Within PET-MAD-S 1.6 (machine-learned potential), InGaZnO4 (R3m, No. 160) (-1% biaxial strain parallel to (0001)) is found to have an energy relative to the unstrained structure of 2.146 meV per atom and a mean biaxial stress (tension positive) of -2.991 GPa.
TaMoSe4 (P2/m, No. 10) was studied in LDA, where its electronic DOS in a window of about ±0.2 eV centered on the Fermi energy equals 0.538 states/eV per atom.
Within rigid-ion Morse (force field), MgZnO2 (R-3m) (remark: without LO-TO splitting) is found to have a top zone-centre optical mode of 706 cm^-1.
Within PBEsol+D3(BJ), Au3Ag3Sn2 (Pmm2, No. 25) (remark: doubtful) is found to have an electronic DOS in a window of about ±0.2 eV centered on the Fermi energy of 0.310 states/eV per atom.